{"formula": "NNb", "sg": "Cmcm", "xc": "r²SCAN", "density [g/cm³]": 8.191, "mean distance to the nearest neighbour [Å]": 2.233, "lattice constant a [Å]": 2.923, "lattice constant b [Å]": 5.072, "lattice constant c [Å]": 5.848, "mean distance from the Nb site to its 6 nearest neighbours [Å]": 2.234, "experimental value": "NNb (NaCl type, Fm-3m): density 8.4 g/cm³"}
{"formula": "A15 GeV3", "case": "+1.8% [110]/[001] shear strain", "xc": "GGA-PBEsol", "density of states within about 0.2 eV of the Fermi level [states/eV per atom]": 1.528, "energy relative to the unstrained cell [meV/atom]": 0.180, "shear stress [GPa]": 0.680}